Calculations on LaAgPb in P63mc with r2SCAN yield a resistivity times mean free path along worst axis of 393 ×10⁻¹⁶ Ω m². Calculations on Ba2AuZn4Al3 in P-4m2 with r2SCAN yield a resistivity times mean free path along worst axis of 31.0 ×10⁻¹⁶ Ω m². With r2SCAN, we obtain for Sc3Pd2Al3 in P-62m a resistivity times mean free path along worst axis of 26.1 ×10⁻¹⁶ Ω m². Calculations on RhPt5In2 in Pbam with r2SCAN yield a resistivity times mean free path along worst axis of 11.2 ×10⁻¹⁶ Ω m². With r2SCAN, we obtain for Ba2Ag5AmS6 in C2/m a resistivity times mean free path along worst axis of 617 ×10⁻¹⁶ Ω m² and a spin polarisation of current of 100 %. With r2SCAN, we obtain for Hf3Nb3Ru10B4 in Amm2 a resistivity times mean free path along worst axis of 53.3 ×10⁻¹⁶ Ω m². With r2SCAN, we obtain for Co3PdSb12 in R-3 a resistivity times mean free path along worst axis of 60.0 ×10⁻¹⁶ Ω m² and a spin polarisation of current of 73 %. Calculations on In2Sn3Bi2 in Pnnm with r2SCAN+rVV10 yield a resistivity times mean free path along worst axis of 23.0 ×10⁻¹⁶ Ω m². With r2SCAN, we obtain for Hf4C3P in R-3m a resistivity times mean free path along worst axis of 126 ×10⁻¹⁶ Ω m². Calculations on Li8PbSn2 in R-3m with r2SCAN yield a resistivity times mean free path along worst axis of 43.0 ×10⁻¹⁶ Ω m². With r2SCAN, we obtain for Ba6RhAu3 in P21/c a resistivity times mean free path along worst axis of 82.7 ×10⁻¹⁶ Ω m². With r2SCAN, we obtain for Mg7Rh in R-3m a resistivity times mean free path along worst axis of 13.4 ×10⁻¹⁶ Ω m².